Ni3 Sn1 in P63/mmc, #194 by BEEF-vdW => density of states within about 0.2 eV of the Fermi level 0.633 states/eV per atom
Cu5 Ge1 in R32, #155 by PBEsol => density of states within about 0.2 eV of the Fermi level 0.279 states/eV per atom
Cu1 Hf4 Sc1 in P4/mmm, #123 by r2SCAN+SOC => density of states within about 0.2 eV of the Fermi level 0.999 states/eV per atom
Cu1 Si1 Zn4 in P4/mmm, #123 by PBEsol => density of states within about 0.2 eV of the Fermi level 0.264 states/eV per atom, Drude plasma energy (mean over directions) 7.459 eV, Drude plasma energy (in the basal plane) 7.569 eV, Drude plasma energy (along c) 7.234 eV, resistivity times mean free path, ρλ (mean over directions) 10.06 10⁻¹⁶ Ω m², resistivity times mean free path, ρλ (in the basal plane) 9.721 10⁻¹⁶ Ω m²
Mg2Pd2Sn in Immm by r²SCAN => density of states within about 0.2 eV of the Fermi level 0.374 states/eV per atom
Cd1 Cu1 Mg1 Se4 Zn1 in I-4, #82, at 4 GPa by optB86b-vdW => density of states within about 0.2 eV of the Fermi level 0.606 states/eV per atom
N2 Te1 Zr2 in P63/mmc, #194, at 10 GPa by r²SCAN => density of states within about 0.2 eV of the Fermi level 0.070 states/eV per atom
Co1 Ir2 Ta1 in I-4m2, #119 by r²SCAN => density of states within about 0.2 eV of the Fermi level 0.816 states/eV per atom, mean Fermi velocity 2.764 10⁵ m/s
Ir2PtNi in Pmmm by SG4 => density of states within about 0.2 eV of the Fermi level 1.271 states/eV per atom, mean Fermi velocity 3.023 10⁵ m/s, shear modulus (Hill average) 144.6 GPa, Young's modulus (Hill average) 378.1 GPa, Poisson's ratio (Hill average) 0.307, longitudinal speed of sound in a polycrystal 5.140 km/s
S3 Sc4 in R-3m, #166 by HSE06 => density of states within about 0.2 eV of the Fermi level 0.423 states/eV per atom
Ag2 Pd1 Y3 in P4/mmm, #123, on the lattice of Sc3PdAg2 by r2SCAN+D3(BJ)-ATM => density of states within about 0.2 eV of the Fermi level 0.648 states/eV per atom
Mo2 Si4 V1 Zr1 in Pmm2, #25 by optPBE-vdW => density of states within about 0.2 eV of the Fermi level 0.624 states/eV per atom
Bi2 Co1 O6 in P-31m, #162, +2.4% uniaxial strain along [0001], other dimensions held by LDA+U => density of states within about 0.2 eV of the Fermi level 0.189 states/eV per atom, spin polarisation near the Fermi level -94.08 %, largest spin moment on one atom 2.671 μB
Ca1 Sr3 Zn2 in P4mm, #99, on the lattice of BaSr3Zn2 by PBEsol => density of states within about 0.2 eV of the Fermi level 0.837 states/eV per atom, Drude plasma energy (mean over directions) 3.619 eV, Drude plasma energy (in the basal plane) 3.647 eV, Drude plasma energy (along c) 3.563 eV, resistivity times mean free path, ρλ (mean over directions) 20.25 10⁻¹⁶ Ω m², resistivity times mean free path, ρλ (in the basal plane) 19.28 10⁻¹⁶ Ω m²
Mo1 Pt2 W1 in I4/mmm, #139, on the lattice of WMoRh2 by LDA => density of states within about 0.2 eV of the Fermi level 0.899 states/eV per atom, mean Fermi velocity 3.853 10⁵ m/s
VN in P-62m by PBEsol => density of states within about 0.2 eV of the Fermi level 0.319 states/eV per atom
MnCo2Ga3 in P4/mmm, -3.6% biaxial strain in the (110) plane by HLE17 => density of states within about 0.2 eV of the Fermi level 0.539 states/eV per atom, spin polarisation near the Fermi level -3.06 %, largest spin moment on one atom 3.347 μB
Cu2 Ga2 Mg1 Sc1 in P-3m1, #164 by PBEsol => density of states within about 0.2 eV of the Fermi level 0.433 states/eV per atom, shear modulus (Hill average) 51.60 GPa, Young's modulus (Hill average) 128.7 GPa, elastic constant C11 197.8 GPa, elastic constant C12 64.64 GPa, elastic constant C13 34.92 GPa
Au7 Sn1 in Fm-3m, #225, on the lattice of Pt7Sn by PBEsol => density of states within about 0.2 eV of the Fermi level 0.292 states/eV per atom
Al1 Co5 in Cmmm, #65 by PBEsol => density of states within about 0.2 eV of the Fermi level 1.283 states/eV per atom, spin polarisation near the Fermi level -62.15 %, shear modulus (Hill average) 90.41 GPa, Young's modulus (Hill average) 237.4 GPa, largest spin moment on one atom 1.417 μB, Poisson's ratio (Hill average) 0.313
B2 MnPd, +2.4% biaxial strain in the (001) plane, other dimensions held by r²SCAN (remark: not the ground state) => density of states within about 0.2 eV of the Fermi level 0.480 states/eV per atom, spin polarisation near the Fermi level -39.80 %, largest spin moment on one atom 4.307 μB, mean in-plane stress, positive in tension 4.997 GPa; vs measured: unstrained MnPd (CuAuI type, P4/mmm): ordered moment 4.4 μB (for Mn, 298 K, neutron diffraction)
Ca1 Pt3 Sc2 in P4/mmm, #123 by SCAN => density of states within about 0.2 eV of the Fermi level 0.521 states/eV per atom
Al1 Ba4 Mg1 in P4/mmm, #123, on the lattice of Ba4MgIn by WC+SOC => density of states within about 0.2 eV of the Fermi level 0.876 states/eV per atom
luzonite Cu3AsS4, +3% uniaxial strain along [100] by r2SCAN+rVV10 => density of states within about 0.2 eV of the Fermi level 0.083 states/eV per atom, energy relative to the unstrained cell 3.092 meV/atom, uniaxial stress, positive in tension 1.858 GPa